Task: estimate the r2SCAN result for an In atom (bonded to 5 O; to 6 O without the defect; 2.56 Å from the defect) at an O vacancy (charge +2; the missing O was bonded to 3 In and 1 Ga; nearest metals In at 2.4 Å, In at 2.6 Å, Ga at 2.7 Å, In at 3.0 Å and Zn at 3.6 Å) in low-density amorphous structure of InGaZnO₄ at 4.75 grams per cubic centimetre (remark: not checked against measurements; a learned potential made the glass; the structure isn't a minimum in HSE06; includes a lasting rearrangement of the glass; without the cell's charged background, about 0.2 eV higher per unit of positive charge; with the core hole its sign may differ).
Answer: In 1s binding energy shift without final-state effects, relative to the In average in the defect-free film -0.05 eV and defect-induced initial-state shift in the In 1s binding energy of the same atom 0.38 eV